intermetallic Pt4GaSn (P4/mmm, No. 123)
functional: DFT-r2SCAN
real permittivity ε′ at 633 nm: -6.1
imaginary permittivity ε″ at 633 nm: 13